Computed values

hybrid DFT (HSE06) gives CsMn(HSO4)(SO4)·2H2O (space group P1) a maximum absolute site-projected moment within Mn spheres of 4.26 μ_B. r²SCAN+rVV10 gives Pb2InI5 (space group I4/mcm) a Vzz(Pb) of 13.6 ×10²¹ V/m², a quadrupole asymmetry parameter for lead of 0.50, a Vzz(In) of 0.24 ×10²¹ V/m², a quadrupole asymmetry parameter for indium of 0.00, an absolute value of eQV_zz/h at the indium nucleus of 4.40 MHz and a position of the highest-frequency peak in the indium NQR spectrum of 0.733 MHz. DFT (r2SCAN) gives ErNiAl4 (space group Cmcm) a Drude plasma frequency of 4.45 eV, a square root of the mean-square Fermi velocity of 6.16 ×10⁵ m/s, a resistivity–mean free path product (ρλ) of 16.5 ×10⁻¹⁶ Ω m², a lowest plasma frequency ωp of 2.86 eV, an ωp,max of 5.28 eV and a figure of merit ρλ along the optimal transport axis of 12.1 ×10⁻¹⁶ Ω m². DFT (r2SCAN) predicts that SrHgAs2O7 (space group P-1) has a calculated SOC-corrected minimum direct gap of 2.11 eV. DFT (r2SCAN) predicts that La2MnZrS6 (space group P21/c) has an average Bader charge of La of 1.96 e, an average Bader charge of Mn of 1.30 e, an average Bader charge of Zr of 2.19 e and an average Bader charge of S of -1.23 e. r²SCAN+rVV10 shifted to the HSE06 gap gives Tl3Tm3US8 (space group R-3m) (remark: 4f levels left out) a calculated absorption edge offset above Eg of 0.02 eV, a threshold energy for direct absorption of 10 per micrometer of 4.26 eV, an optical absorption coefficient for vertical transitions at a wavelength of 589 nm of 1.1 per μm and a maximum theoretical PV efficiency for a 0.5-micrometer-thick absorber (direct absorption only) of 15.3 %. DFT (r2SCAN) gives Mg2ZrPt9 (space group P4/mmm) a real permittivity ε′ at 633 nm of 11 and an optical dielectric constant (imaginary part, 633 nm) of 29. r²SCAN+rVV10 gives NH4Al(BH4)4 (ammonium tetraborohydridoaluminate) (space group Fddd) an average Bader charge of N of -1.16 e, an average Bader charge of H of -0.42 e, an average Bader charge of Al of 2.46 e and an average Bader charge of B of 1.80 e.